CsNiNbO2F4 (C2) by r2SCAN+U => electron effective mass 2.00 m_e
Y2ScAuO (P4/mmm) by r²SCAN => net spin moment (with spin-orbit coupling) 0.19 μB per formula unit
Bi2MgRuO6 (P21/c) by r²SCAN => volume 12.4 Å³/atom
K3ScCr2S6 (C2/m) by r²SCAN => magnetisation 0.27 T
Li6ZnF8 (Fm-3m) by r²SCAN => volume 9.1 Å³/atom
bismuth diselenide (C2/m) by r2SCAN+rVV10 => elastic constant (C44) 6.1 GPa, elastic constant (C55) 13.1 GPa, elastic constant (C66) 25.8 GPa, elastic constant (C15) -5.6 GPa, elastic constant (C25) -3.0 GPa, elastic constant (C35) -12.7 GPa
Ta2V3Cr (R-3m) by r²SCAN => reflectance (450 nm) 64 %, reflectance (550 nm) 61 %, reflectance (633 nm) 63 %, reflectance (650 nm) 63 %
KNpGeO5 (C2/c) by r2SCAN+U => calculated band gap 1.85 eV